Computed values

We ran DLPNO-CCSD(T)/CBS//B3LYP-D4 plus ωB97M-V/SMD solvation on the Ge-Si bond-breaking step in wet etching of SiGe (modeled by the GeHF2-SiH3 cluster) by liquid water (neat H₂O, associative path, 3 added explicit H₂O) (remark: this method missed its lab check) and found that its relative Gibbs energy of the pre-reactive complex (25 °C, separated reactants as zero) is 21.4 kJ mol⁻¹, its first transition-state free energy with respect to infinitely separated reactants (germanium–oxygen bond formation and hydrogen transfer, 25 °C) is 78.1 kJ mol⁻¹, its ΔG of the adduct intermediate with respect to the separate reactants at 25 °C is 48.5 kJ mol⁻¹, its ΔG_TS2 (Ge-Si breaking + H transfer, T = 25 °C, relative to the free reactants) is 178.1 kJ mol⁻¹ and its relative free energy of the product complex (PC) at 25 °C, with the sum of the isolated reactants set to zero is 8.7 kJ mol⁻¹.

When an Al atom (in C3H9Al, which has no bond to the surface; bonded to 3 C) of the adsorbed product of the step O-SiMe3* + Al2Me6 → O-Al2Me5* + SiMe4 (earlier: SiMe3(NMe2) binds at O-H and loses NMe2 as HNMe2) on hydroxyl-covered (0001) face of alpha-Al2O3 bearing 15.3 bridged OH groups per square nanometre (surface coverage 0.73 nm⁻²) is calculated with PBEsol ΔSCF on r2SCAN+rVV10 geometries (remark: its lab check passed, but had no case like this; the product may have lower forms), the ΔEB(Al 2p3/2) relative to the substrate line is -0.11 eV.

We ran harmonic transition-state theory on r2SCAN+rVV10//rev-vdW-DF2 on decomposition of surface-bound CH3CHCH to CH3CCH* and H* on Ru/Si-terminated CsCl-type RuSi (110) (remark: the same calculation in rev-vdW-DF2 missed its lab check on barriers) and found that its log10 of the forward rate constant in s⁻¹ at 200 °C is 4.6, its log10 of the forward rate constant in s⁻¹ at 300 °C is 6.1, its log10 of the forward rate constant in s⁻¹ at 400 °C is 7.2 and its base-10 logarithm of the per-site reverse rate constant in s⁻¹ at 300 °C and unit coverages is 9.6.

When CaLiSi2 in No. 62 (r2SCAN-relaxed structure, b < a < c) is calculated with PBEsol + Boltzmann transport with a constant mean free path (remark: the same calculation in r2SCAN missed its lab check; so anisotropic that a polycrystal's value can lie far from the mean), the 295 K ordinary Hall coeff. (low field, B along a, − for electrons, + for holes) is 4.50 ×10⁻¹⁰ m³/C, the ordinary Hall effect (OHE) coefficient in a weak b-axis magnetic field at 295 K (negative for electrons) is 8.38 ×10⁻¹⁰ m³/C, the initial slope dρ_H/dB of the ordinary Hall resistivity at 295 K for B ∥ c (negative if electron-like) is 4.96 ×10⁻¹⁰ m³/C and the orientation-averaged normal Hall coefficient at 295 K (low field, negative for n-type conduction) is 5.95 ×10⁻¹⁰ m³/C.